Ni3CdN (Pm-3m), (111) surface, ending in half a plane of N over Ni3Cd | r2SCAN | displacement of surface nitrogen atoms away from the middle of the slab -0.49 Å